{"formula": "a-HfO₂ functionalized with OH at 6.7 groups/nm²", "case": "surface Hf atom (bonded to 6 O, and to O of the adsorbate; 3.0 Å below the adsorbate-free surface's top heavy atom) beside the adsorbed product of the step O-H* + MoO2Cl2 → O-MoO2Cl* + HCl, adsorbed at a surface density of 0.84 × 10¹⁴ per cm²", "xc": "r²SCAN on r²SCAN+rVV10 geometries", "remark": "one small patch, and a learned potential made the glass; the product may have lower forms", "Q_Bader of Hf (ground state) [e]": 2.68, "Bader charge on Hf in the core-hole state, including the charge of the hole [e]": 2.83}